Simulation summary

- wurtzite gallium mononitride (P6₃mc), W_Ga defect, charge +2, spin 1/2, about Cs symmetry, nucleus: W with 4 N at 1.91 to 1.94 Å, part of the defect and with the most spin: DD-PBE0 on HSE06 geometries (remark: transition-metal guests' couplings missed their lab check; much of the isotropic part may be the PAW potential's error; the PAW potential made test molecules' isotropic parts too large; the orbital term is left out, and may be large; the isotropic part lacks core polarization) ¹⁸³W Fermi contact coupling a_iso -132 MHz